DFT results

* Hf4ZrC5 (space group I4/m), (310) surface: RPBE (remark: on (310), C next to Hf, H to C) E_ads(dissociated CH4, adjacent fragments, RPBE) 1.10 eV
* L21 ScPt2In(111) surface: r²SCAN surface energy 1.36 J m-2
* Cd5ZnO6 (space group C2/m), Ga_i center: a hydrogen-like model (on r²SCAN's band mass) (remark: a hydrogen-like estimate) donor depth below Ec 0.00 eV, depth of the defect's deepest level from the nearer band edge 0.04 eV
* SrGaTaO5 (space group C2/c): r²SCAN+U ΔSCF, scaled to measurement estimated E_abs (Ce³⁺, lowest 4f→5d) 3.65 eV